Simulation summary

[r2SCAN + T-matrix and Boltzmann transport] 4H-silicon carbide, Br atom occupying a C lattice site, 4H structure, h site of the C sublattice, defect charge +3, 1 × 10^20 defects per cm³, scattering by free carriers omitted, mean over directions (remark: this method missed its lab check on dopants that give free carriers; the defect's scattering is probably a little low): phonon thermal conductivity at 300 K with mean free paths limited to 20 nm by boundary scattering = 23.8 W/(m·K), phonon thermal conductivity at 300 K with mean free paths limited to 100 nm by boundary scattering = 47.5 W/(m·K), phonon thermal conductivity at 300 K with mean free paths limited to 1000 nm by boundary scattering = 78.5 W/(m·K)